Simulation summary

At the DFT (PBEsol) level, a neutral N vacancy (next to 3 Ti and 3 W) in TiTaWN3 in P3m1 (24-atom cell, from the pure elements) shows a formation energy E_f of 3.99 eV.